[HSE06] orthorhombic YLaO3, (100) facet, 6.0 Å film: ⟨d_NN⟩ = 2.183 Å, slab thickness d between the centres of the outermost atoms = 4.733 Å, separation of the closest pair of atoms = 2.122 Å
[r2SCAN] Al5Co4V in P4/mmm, (110) facet, 5.9 Å film (remark: doubtful): ⟨d_NN⟩ = 2.439 Å, slab thickness d between the centres of the outermost atoms = 4.098 Å, separation of the closest pair of atoms = 2.391 Å
[HSE06+D3] ordered W0.5Mo0.5STe in P2/m, free-standing 2D crystal, 1 layer: ⟨d_NN⟩ = 2.496 Å, separation of the outermost nuclei along the surface normal = 3.361 Å, cell parameter a = 3.314 Å, b = 5.743 Å
[PBEsol] IrFe5 in Cmmm, (100) facet, 8.1 Å film: ⟨d_NN⟩ = 2.439 Å, slab thickness d between the centres of the outermost atoms = 6.025 Å, separation of the closest pair of atoms = 2.417 Å
[r2SCAN] MnCuGa in P-62m, (10-10) surface, 8.1 Å film: ⟨d_NN⟩ = 2.534 Å, slab thickness d between the centres of the outermost atoms = 6.352 Å, separation of the closest pair of atoms = 2.483 Å
[PBEsol] Cu2NiPd3 in P4/mmm, (110) facet, 4.1 Å film: ⟨d_NN⟩ = 2.500 Å, slab thickness d between the centres of the outermost atoms = 2.036 Å, separation of the closest pair of atoms = 2.478 Å
[r2SCAN] TaRu5 in P-62m, (10-10) surface, 4.1 Å film: ⟨d_NN⟩ = 2.506 Å, slab thickness d between the centres of the outermost atoms = 2.506 Å, separation of the closest pair of atoms = 2.469 Å
[r2SCAN] Au2AgZn in P4/mmm, (110) surface, 6.3 Å film: ⟨d_NN⟩ = 2.704 Å, slab thickness d between the centres of the outermost atoms = 4.532 Å, separation of the closest pair of atoms = 2.619 Å
[r2SCAN] AlGa2N2As in Imm2, (100) facet, 6.8 Å film: ⟨d_NN⟩ = 1.979 Å, slab thickness d between the centres of the outermost atoms = 5.761 Å, separation of the closest pair of atoms = 1.848 Å
[r2SCAN] Co2PdNi2 in I4/mmm, (110) surface, 3.6 Å film: ⟨d_NN⟩ = 2.400 Å, slab thickness d between the centres of the outermost atoms = 2.000 Å, separation of the closest pair of atoms = 2.344 Å
[r2SCAN] SrCuTaS4 in P21/m, (010) surface, 8.3 Å film: ⟨d_NN⟩ = 2.387 Å, slab thickness d between the centres of the outermost atoms = 7.876 Å, separation of the closest pair of atoms = 2.281 Å
[r2SCAN] ScCaSe2 in P4/nmm, (100) facet, 6.0 Å film: ⟨d_NN⟩ = 2.732 Å, slab thickness d between the centres of the outermost atoms = 4.302 Å, separation of the closest pair of atoms = 2.588 Å